We ran DFT (PBEsol) on randomly located iridium vacancy defects (V_Ir) in IrAl in Pm-3m (defect-to-lattice-site ratio 6.1:100, corresponding to 12% of the iridium positions) and found that its typical spacing from one iridium atom to the closest other iridium atom is 2.94 Å, its typical separation of Ir from its nearest Al neighbour is 2.55 Å and its typical spacing from one aluminum atom to the closest other aluminum atom is 2.86 Å.